SrTiO<sub>3</sub>–LaScO<sub>3</sub> perovskite superlattice with (110) orientation, alternating 1 and 1 cation planes, zero stress by GGA-PBEsol (remark: not checked against measurements) → ΔE<sub>f</sub> w.r.t. 0.5 SrTiO<sub>3</sub> + 0.5 LaScO<sub>3</sub> (both perovskite) 33.3 meV per formula unit